First-principles data

crystal; space group; method; result
As3GeRh4Sr2; P-4m2; r2SCAN; "imaginary part of the dielectric constant due to interband transitions at 3 eV 7.4; imaginary part of the dielectric constant due to interband transitions at 5 eV 5.9"
Ir2MgSi; P4/mmm; r2SCAN; "imaginary part of the dielectric constant due to interband transitions at 0.5 eV 41; imaginary part of the dielectric constant due to interband transitions at 0.75 eV 27; imaginary part of the dielectric constant due to interband transitions at 1 eV 20; imaginary part of the dielectric constant due to interband transitions at 1.25 eV 15; imaginary part of the dielectric constant due to interband transitions at 1.5 eV 12; imaginary part of the dielectric constant due to interband transitions at 2 eV 11"
Fe6IrNi; Cmmm; r2SCAN; "imaginary part of the dielectric constant due to interband transitions at 3 eV 16; imaginary part of the dielectric constant due to interband transitions at 5 eV 6.5"
Ir7Si; Fm-3m; r2SCAN; "imaginary part of the dielectric constant due to interband transitions at 3 eV 19; imaginary part of the dielectric constant due to interband transitions at 5 eV 11"
YMgCuIn; F-43m; r2SCAN; "imaginary part of the dielectric constant due to interband transitions at 0.5 eV 13; imaginary part of the dielectric constant due to interband transitions at 0.75 eV 15; imaginary part of the dielectric constant due to interband transitions at 1 eV 24; imaginary part of the dielectric constant due to interband transitions at 1.25 eV 28; imaginary part of the dielectric constant due to interband transitions at 1.5 eV 19; imaginary part of the dielectric constant due to interband transitions at 2 eV 12"
Ca2Ge4NiPt3; P-4m2; r2SCAN; "imaginary part of the dielectric constant due to interband transitions at 3 eV 6.1; imaginary part of the dielectric constant due to interband transitions at 5 eV 6.1"
S5Ta; P21/m; r²SCAN+rVV10; "imaginary part of the dielectric constant due to interband transitions at 3 eV 4.8; imaginary part of the dielectric constant due to interband transitions at 5 eV 6.5"
La3Cu3Au2; Cmcm; r2SCAN; "imaginary part of the dielectric constant due to interband transitions at 0.5 eV 100; imaginary part of the dielectric constant due to interband transitions at 0.75 eV 68; imaginary part of the dielectric constant due to interband transitions at 1 eV 46; imaginary part of the dielectric constant due to interband transitions at 1.25 eV 31; imaginary part of the dielectric constant due to interband transitions at 1.5 eV 19; imaginary part of the dielectric constant due to interband transitions at 2 eV 9.8"